Formula  Symmetry  Case  Method  Remark  ΔHf [eV/atom]  measured
Ni2Co2YB  C222, No. 21  -  PBE  doubtful: it includes the strain energy of another functional's geometry  -0.35  -
TiHf2ZrN4  Cm, No. 8  -  PBE  -  -1.86  -
Pb2Be2MgS5  C2/m  -  PBE  -  -0.67  -
In2Te5  I4/m, No. 87  -  PBEsol  -  -0.20  In2Te5 (phase not stated): formation enthalpy -0.2838 eV/atom
Sb4SeTe5  C2/m, No. 12  -  PBE+D3  doubtful: it includes the strain energy of another functional's geometry  -0.15  -
Al2Sc3YN6  P3m1, No. 156  -  TPSS  doubtful: it includes the strain energy of another functional's geometry  -1.64  -
pyrite PtP2  -  -  PET-OMAD-S (machine-learned potential)  -  -0.78  -
ZnNi2Co2La  Ama2, No. 40  -  PET-OMat-S (machine-learned potential)  -  -0.18  -
Ni3Fe2  R-3m, No. 166  -  PBEsol  -  -0.01  -
NiSi2  Fm-3m  -  PBEsol  doubtful: it includes the strain energy of another functional's geometry  -0.43  formation enthalpy -94.2 kJ/mol (298 K)
TaMoSe4  Cm  sheet, 1 layer  SevenNet-l3i5 (machine-learned potential)  doubtful: it includes the strain energy of another functional's geometry  -0.75  -
In3Al2Sb5  Imm2  -  PET-OMat-S (machine-learned potential)  -  -0.12  -
Sc2CuGeN4  P-6m2  -  vdW-DF  doubtful: it includes the strain energy of another functional's geometry  -0.63  -
ZrWC2  P-6m2  -  PBEsol  -  -0.15  -
MoW2Si6  C2/m, No. 12  -  r2SCAN  -  -0.37  -
Al2YN3  Cmc21, No. 36  -  PBEsol  -  -1.54  -
BiBaLi  P-6m2, No. 187  -  PBE+rVV10L  doubtful: it includes the strain energy of another functional's geometry  -0.78  -
MoAsF  R3m  -  PBE+D3(BJ)  -  -0.82  -
B3As2N  Cmc21, No. 36  -  PBEsol  -  -0.14  -
I-WCu2S4  I-42m, No. 121  atomically thin sheet, 1 layer thick  r²SCAN+D3(BJ)  -  -0.48  -
Al4GaAs5  I-4, No. 82  -  PBEsol  -  -0.41  -
NaBiSSe  R3m  -  PBE  doubtful: it includes the strain energy of another functional's geometry  -0.74  -
Ge2CSi3N8  Pm, No. 6  -  LDA  -  -0.76  -
RuTiGe  P4/nmm, No. 129  -  PBEsol  -  -0.56  -
HfTi3O8  P3m1  -  PBEsol  -  -3.02  -
CeB6  Pm-3m, No. 221  -  PET-OMat-S (machine-learned potential)  -  -0.50  formation enthalpy -81 kcal/mol, or -0.502 eV/atom (298 K)
MgCa3O4  Pm-3m, No. 221  -  MACE-MPA-0 (machine-learned potential)  -  -2.94  -
Zn2Mg2SiGeS8  C2/m, No. 12  -  MACE-MPA-0 (machine-learned potential)  -  -0.65  -
TiZrPbSrO6  Pmm2, No. 25  -  RPBE  doubtful: it includes the strain energy of another functional's geometry  -2.61  -
Bi2Sb2SeTe5  C2/m  sheet, 1 layer  rev-vdW-DF2  -  -0.13  -
Ge3Si3N8  P-6, No. 174  -  PET-OMat-S+D3(BJ) (machine-learned potential)  -  -0.73  -
Al4P2AsSb  Cm, No. 8  -  PBE  -  -0.43  -